DFT results

| Formula | Case | Method | Remark | Result |
|---|---|---|---|---|
| an isolated pair of neutral V and Bi atoms | lowest electronic state found, positive if the Bi end is positive | scalar-relativistic r2SCAN | - | μ at 0.7 Å separation -2.53 D; μ at 0.8 Å separation -2.28 D; μ at 0.9 Å separation -2.84 D; μ at 1 Å separation -4.04 D; μ at 1.1 Å separation -4.74 D; μ at 1.2 Å separation -1.41 D |
| gaseous YCp2(hmds) | hmds: bis(trimethylsilyl)amido | PBE0-D3(BJ) | - | permanent electric dipole moment 1.65 D; E_HOMO -6.03 eV; calculated energy difference between the LUMO and the HOMO 5.11 eV; zero-point vibrational energy 1038.4 kJ mol⁻¹; standard-state entropy at 298 K 726 J/(mol K); calculated harmonic wavenumber of the strongest IR absorption band 796 cm-1 |
| gaseous InF2 | - | PBE0-D3(BJ) | - | permanent electric dipole moment 3.26 D; E_HOMO -7.68 eV; calculated energy difference between the LUMO and the HOMO 3.01 eV; zero-point vibrational energy 7.5 kJ mol⁻¹; standard-state entropy at 298 K 291 J/(mol K); calculated harmonic wavenumber of the strongest IR absorption band 571 cm-1 |
| gaseous SiMe2 | name: dimethylsilicon | ωB97M-V without VV10//ωB97X-D3(BJ) | - | net dipole moment 1.18 D |
| gaseous SiMe3(NEt2) | name: (diethylamino)trimethylsilane | ωB97M-V without VV10//ωB97X-D3(BJ) | - | net dipole moment 0.40 D |
| gaseous [RuCp(CO)2]2 | - | PBE0-D3(BJ) | - | permanent electric dipole moment 0.01 D; E_HOMO -5.56 eV; calculated energy difference between the LUMO and the HOMO 4.24 eV; zero-point vibrational energy 539.2 kJ mol⁻¹; standard-state entropy at 298 K 596 J/(mol K); calculated harmonic wavenumber of the strongest IR absorption band 2063 cm-1 |
| gaseous Hf(cyclo[NSiH2NHSiH2])(MeCp)2(CH3) | - | ωB97X-D3(BJ) | - | net dipole moment 1.67 D |
| gaseous RuH(CH3)(tmm)(CO)2 | tmm: trimethylenemethane | ωB97X-D3(BJ) | a species has a lower, rearranged form | net dipole moment 1.89 D |
| an isolated pair of neutral Ti and Ta atoms | lowest electronic state found, positive if the Ta end is positive | scalar-relativistic r2SCAN | - | μ at 0.7 Å separation -1.35 D; μ at 0.8 Å separation -0.30 D; μ at 0.9 Å separation -0.18 D; μ at 1 Å separation 0.04 D; μ at 1.1 Å separation 0.03 D; μ at 1.2 Å separation -0.31 D |
| B–La pair (neutral atoms, isolated) | sign convention: + for a positive La end, state: lowest found | scalar-relativistic r2SCAN | - | μ at 0.15 Å separation 2.34 D; μ at 0.2 Å separation 3.24 D; μ at 0.25 Å separation 4.48 D; μ at 0.3 Å separation 4.91 D; μ at 0.35 Å separation 4.96 D; μ at 0.4 Å separation 4.78 D |
| gaseous IrF4 | name: iridium tetrafluoride | ωB97M-V without VV10//ωB97X-D3(BJ) | - | net dipole moment 0.00 D |
| gaseous Hf(SMe)4 | - | PBE0-D3(BJ) | - | permanent electric dipole moment 0.05 D; E_HOMO -6.95 eV; calculated energy difference between the LUMO and the HOMO 5.17 eV; zero-point vibrational energy 406.5 kJ mol⁻¹; standard-state entropy at 298 K 573 J/(mol K); calculated harmonic wavenumber of the strongest IR absorption band 375 cm-1 |
| gaseous Co2(CO)8 | - | PBE0-D3(BJ) | - | permanent electric dipole moment 0.00 D; E_HOMO -7.13 eV; calculated energy difference between the LUMO and the HOMO 4.78 eV; zero-point vibrational energy 181.5 kJ mol⁻¹; standard-state entropy at 298 K 600 J/(mol K); calculated harmonic wavenumber of the strongest IR absorption band 2140 cm-1 |
| gaseous HOCO | name: hydroxyformyl radical | ωB97M-V without VV10//ωB97X-D3(BJ) | - | net dipole moment 1.96 D |
| gaseous SMe2 | - | PBE0-D3(BJ) | - | permanent electric dipole moment 1.60 D; E_HOMO -6.26 eV; calculated energy difference between the LUMO and the HOMO 6.09 eV; zero-point vibrational energy 198.8 kJ mol⁻¹; standard-state entropy at 298 K 283 J/(mol K); calculated harmonic wavenumber of the strongest IR absorption band 3046 cm-1 |
| gaseous YCl2(OMe) | - | PBE0-D3(BJ) | - | permanent electric dipole moment 3.21 D; E_HOMO -8.36 eV; calculated energy difference between the LUMO and the HOMO 6.07 eV; zero-point vibrational energy 113.1 kJ mol⁻¹; standard-state entropy at 298 K 405 J/(mol K); calculated harmonic wavenumber of the strongest IR absorption band 1201 cm-1 |
| gaseous NiF2 | - | PBE0-D3(BJ) | - | permanent electric dipole moment 0.00 D; E_HOMO -9.65 eV; calculated energy difference between the LUMO and the HOMO 5.54 eV; zero-point vibrational energy 10.2 kJ mol⁻¹; standard-state entropy at 298 K 263 J/(mol K); calculated harmonic wavenumber of the strongest IR absorption band 821 cm-1 |
| gaseous dioxane | name: 1,4-dioxane | ωB97M-V without VV10//ωB97X-D3(BJ) | - | net dipole moment 0.00 D; mean static electronic polarizability ⟨α⟩ 8.51 Å³ |
| gaseous SiH3(SiMe3) | - | PBE0-D3(BJ) | - | permanent electric dipole moment 1.29 D; E_HOMO -7.51 eV; calculated energy difference between the LUMO and the HOMO 7.21 eV; zero-point vibrational energy 355.3 kJ mol⁻¹; standard-state entropy at 298 K 391 J/(mol K); calculated harmonic wavenumber of the strongest IR absorption band 840 cm-1 |
| gaseous Ge(OH) | - | PBE0-D3(BJ) | - | permanent electric dipole moment 1.25 D; E_HOMO -4.77 eV; calculated energy difference between the LUMO and the HOMO 2.38 eV; zero-point vibrational energy 32.0 kJ mol⁻¹; standard-state entropy at 298 K 252 J/(mol K); calculated harmonic wavenumber of the strongest IR absorption band 682 cm-1 |
| Si–Te pair (neutral atoms, isolated) | sign convention: + for a positive Te end, state: lowest found | scalar-relativistic r2SCAN | - | μ at 2 Å separation 0.28 D |
| gaseous Os(PF3)3 | - | PBE0-D3(BJ) | a ground state's spin is unsure | permanent electric dipole moment 2.08 D; E_HOMO -6.96 eV; calculated energy difference between the LUMO and the HOMO 3.43 eV; zero-point vibrational energy 85.6 kJ mol⁻¹; standard-state entropy at 298 K 530 J/(mol K); calculated harmonic wavenumber of the strongest IR absorption band 855 cm-1 |
| gaseous Fe(CO)(NO)2 | name: carbonyldinitrosyliron | ωB97M-V without VV10//ωB97X-D3(BJ) | spin-contaminated | net dipole moment 1.58 D |
| gaseous IrCp(CO)(PMe3) | name: carbonyl(cyclopentadienyl)(trimethylphosphine)iridium | ωB97M-V without VV10//ωB97X-D3(BJ) | - | net dipole moment 3.84 D |